With r2SCAN+rVV10, we obtain for monoclinic Sc₂Te (scandium telluride) (C2/m, No. 12) a calculated density of 5.06 g cm⁻³, an E_compound − E_competing phases of 84 meV atom⁻¹, a cohesive energy per atom of 4.51 eV atom⁻¹ and a DOS at the Fermi level of 0.60 per eV per atom.